Calculations on ScCoO3 perovskite with DFT-PBE yield a calculated density of 5.34 g cm⁻³, an E_hull (compound itself excluded from the hull) of 57 meV per atom and a cohesive energy per atom of 5.94 eV/atom.

Calculations on NiZrSi in No. 62 with DFT-r2SCAN yield a calculated density of 6.64 g cm⁻³, an E_hull (compound itself excluded from the hull) of -36 meV per atom, a cohesive energy per atom of 5.94 eV/atom and a DOS(EF) of 0.16 per eV per atom.

Calculations on Ni6Co11Ca2 in No. 166 with DFT-r2SCAN yield a calculated density of 7.51 g cm⁻³, an E_hull (compound itself excluded from the hull) of 78 meV per atom, a cohesive energy per atom of 4.40 eV/atom and a DOS(EF) of 0.84 per eV per atom.

Calculations on CrAgF3 in No. 15 with r²SCAN+U yield a calculated density of 5.44 g cm⁻³.

Calculations on digold trioxide in No. 43 with r²SCAN+rVV10 yield a calculated density of 11.32 g cm⁻³, an E_hull (compound itself excluded from the hull) of -64 meV per atom and a cohesive energy per atom of 3.41 eV/atom. Measurements on it find a density of 10.61 g/cm³.

With r²SCAN+rVV10, we obtain for beta-calcium tetrahydroborate in No. 84 a calculated density of 1.22 g cm⁻³, an E_hull (compound itself excluded from the hull) of 6 meV per atom and a cohesive energy per atom of 3.45 eV/atom. When Ca(BH4)2 (phase not stated) is measured, the density is 1.069 g/cm³.

Calculations on AlIr5Sc2B2 in No. 127 with DFT-PBE yield a calculated density of 13.55 g cm⁻³, an E_hull (compound itself excluded from the hull) of -106 meV per atom, a cohesive energy per atom of 7.00 eV/atom and a DOS(EF) of 0.14 per eV per atom.

Calculations on AuMn2TlTe4 in No. 74 with r²SCAN+rVV10 yield a calculated density of 7.99 g cm⁻³, a cohesive energy per atom of 3.18 eV/atom and a DOS(EF) of 0.301 per eV per atom.

Calculations on Ni3SeO8 in No. 166 with r²SCAN+rVV10 yield a calculated density of 5.20 g cm⁻³, an E_hull (compound itself excluded from the hull) of 107 meV per atom, a cohesive energy per atom of 4.18 eV/atom and a DOS(EF) of 0.32 per eV per atom.

With r²SCAN+U, we obtain for CoK2O3 in No. 63 a calculated density of 2.85 g cm⁻³ and an E_hull (compound itself excluded from the hull) of 31 meV per atom.

Calculations on MoCrSr2O6 in No. 12 with r²SCAN+U yield a calculated density of 5.77 g cm⁻³ and an E_hull (compound itself excluded from the hull) of -9 meV per atom.

Calculations on manganese monoxide in No. 14 with DFT-r2SCAN yield a calculated density of 4.74 g cm⁻³, an E_hull (compound itself excluded from the hull) of 70 meV per atom and a cohesive energy per atom of 4.88 eV/atom. When MnO (manganosite, cubic, Fm-3m) is measured, the density is 5.37 g/cm³. When MnO (rock-salt, Fm-3m) is measured, the cohesive energy is 4.75 eV per atom.

Calculations on Zn3Fe4VC in No. 123 with DFT-PBE yield a calculated density of 7.53 g cm⁻³, an E_hull (compound itself excluded from the hull) of 130 meV per atom, a cohesive energy per atom of 4.03 eV/atom and a DOS(EF) of 0.88 per eV per atom.

With r²SCAN+rVV10, we obtain for V2CrI6 in No. 12 a calculated density of 5.24 g cm⁻³, an E_hull (compound itself excluded from the hull) of 10 meV per atom and a cohesive energy per atom of 3.24 eV/atom.

Calculations on PtGeF6 in No. 148 with DFT-r2SCAN yield a calculated density of 6.23 g cm⁻³, an E_hull (compound itself excluded from the hull) of 50 meV per atom and a cohesive energy per atom of 3.83 eV/atom.

Calculations on CdTl3SbO5 in No. 2 with r²SCAN+rVV10 yield a calculated density of 8.52 g cm⁻³ and a cohesive energy per atom of 3.71 eV/atom.